Within HSE, the CuAgLa2 (110) surface [No. 123] (7.9 Å thick film) (remark: doubtful: it includes the strain energy of another functional's geometry) is found to have a surface energy γ of 0.8 J/m2.

Within GGA-PBEsol, RuRhZnSn [F-43m] is found to have a DOS near EF (about ±0.2 eV) of 0.301 states/eV per atom, an average Fermi velocity of 7.498 10⁵ m/s, a Voigt–Reuss–Hill shear modulus of 91.94 GPa, a modulus of elasticity (Hill average) of 239.6 GPa, an elastic stiffness c11 of 301.9 GPa and an elastic stiffness c12 of 153.4 GPa.

Within GGA-PBEsol, the (001) surface of WNiSi [Pnma] (10.4 Å film) is found to have a DOS near EF (about ±0.2 eV) of 0.602 states/eV per atom.

A germanium-on-arsenic substitution (Ge_As) (4-fold site) in NiRh4La2As3 [No. 21] (substituted fraction x = 1/9) was studied in r²SCAN, where its substitution energy E_sub equals 0.6 eV.

Within HSE, Mn2SrF6 [No. 162] is found to have a V/N of 15 Å³/atom.

A europium-on-lanthanum substitution (Eu_La) in double perovskite TiLa2MgO6 (substituted fraction x = 1/8) was studied in r²SCAN, where its total spin moment per cell equals 6 Bohr magnetons and its maximum spin magnetic moment on a single atom equals 6.071 Bohr magnetons.

An indium-on-scandium substitution (In_Sc) (site 1 of 2) in Sc3SiS2 [No. 12] (substituted fraction x = 1/15) was studied in PET-OMat-S (machine-learned potential), where its substitution energy E_sub equals 3.2 eV.

Within MACE-MPA-0 (machine-learned potential), a lithium-on-germanium substitution (Li_Ge) in argutite (germanium dioxide) (substituted fraction x = 1/8) is found to have a substitution energy E_sub of 4.9 eV.

InPd4Mn3 [No. 139] was studied in GGA-PBEsol, where its DOS near EF (about ±0.4 eV) equals 0.410 states/eV per atom and its maximum spin magnetic moment on a single atom equals 3.905 Bohr magnetons.

Within GGA-PBEsol, Zn3NbZr4 [No. 123] is found to have a bulk modulus of 117 GPa.

Re substituting for Zr in ZrO2 [Pca21] (1 in 8) was studied in GGA-PBEsol, where its total spin moment per cell equals 3 Bohr magnetons.

Within r²SCAN+rVV10, an isolated sheet of PbGe2Br6 [No. 12] (2-layer) is found to have a reciprocal of the direction-averaged inverse hole effective mass of 1.676 m_0.

Within HSE, neutral ruthenium on the vanadium site (Ru_V) in Ru2VNb [No. 123] (32-atom host supercell, chemical potentials taken from the elemental phases) (remark: doubtful: it includes the strain energy of another functional's geometry) is found to have an E_f of 2.7 eV.

A hafnium-on-yttrium substitution (Hf_Y) in tetragonal yttrium dicarbide (substituted fraction x = 1/8) was studied in r²SCAN+SOC, where its DOS near EF (about ±0.4 eV) equals 0.246 states/eV per atom.

ordered Mg0.75Hg0.25Se [No. 215] was studied in WC, where its V/N equals 27 Å³/atom.

ZnAgPdBa [No. 160] was studied in MGGAC, where its DOS near EF (about ±0.4 eV) equals 0.408 states/eV per atom.

Within N12, Al4IrEuSi2 [No. 123] is found to have a DOS near EF (about ±0.4 eV) of 0.490 states/eV per atom, a spin polarization near EF of 48.03 % and a maximum spin magnetic moment on a single atom of 6.552 Bohr magnetons.

the PdCo2La6 (11-20) surface [No. 162] (7.0 Å thick film) was studied in GGA-PBEsol, where its surface energy γ equals 0.9 J/m2.

Ga2AlZn3Au6Sr3 [No. 22] was studied in PET-OMat-S (machine-learned potential), where its formation enthalpy equals -0.6 eV atom⁻¹.

Within HSE, As substituting for O (site 2 of 3) in Ruddlesden–Popper Sr3V2O7 [I4/mmm] (1 in 28) (remark: doubtful: the cell isn't fully relaxed) is found to have a substitution energy E_sub of 1.1 eV.

Neutral bismuth on the platinum site (Bi_Pt) in BiSnPt2 [No. 187] (supercell size: 32 atoms) was studied in HSE, where its DOS near EF (about ±0.4 eV) equals 0.357 states/eV per atom.

SnPb3Te3S [No. 8] was studied in PET-MAD-S 1.6 (machine-learned potential), where its shear sound speed (polycrystalline) equals 1.238 km/s and its Debye characteristic temperature from elastic data equals 128.7 K.

Within vdW-DF-cx, ZrNiCuAl [F-43m] (remark: doubtful: it includes the strain energy of another functional's geometry) is found to have a formation enthalpy of -0.5 eV atom⁻¹.

Within r²SCAN, the Y2BaS3 (10-10) surface [No. 164] (10.3 Å thick film) is found to have an avg. NN distance rNN of 2.724 Å, a film thickness (nucleus to nucleus) of 9.183 Å and a shortest interatomic distance of 2.563 Å.

The (010) surface of PtNi2Ag3O6 [C2/m] (9.0 Å film) was studied in GGA-PBEsol, where its work function φ equals 4.9 eV.

Within r²SCAN+D3(BJ), the (10-10) surface of RhPdAs [P-62m] (16.7 Å film) is found to have a DOS near EF (about ±0.2 eV) of 0.324 states/eV per atom.

Within r²SCAN, the Eu2CN2Cl2 (010) surface [No. 12] (10.3 Å thick film) is found to have a VBM depth below vacuum of 2.2 eV.

Within LDA, Ge9C [No. 160] is found to have a DOS near EF (about ±0.2 eV) of 0.068 states/eV per atom.

Within HISS, a (10-10)-oriented film of Mo2VCsO8 (about 15 Å thick, with tungsten in place of the outermost molybdenum) is found to have a maximum spin magnetic moment on a single atom of 1.570 Bohr magnetons.

The (100) surface of LaNiGeN [P4/nmm] (3.8 Å film) was studied in EV93, where its DOS near EF (about ±0.2 eV) equals 0.230 states/eV per atom.

Within GGA-PBEsol, Rh7V3 [No. 12] is found to have a min. optical phonon freq. at Γ (imag. as negative) of 97.78 cm^-1.

Within HSE, the TiSrN2 (100) surface [No. 129] (5.8 Å thick film) is found to have a surface energy γ of 1.4 J/m2.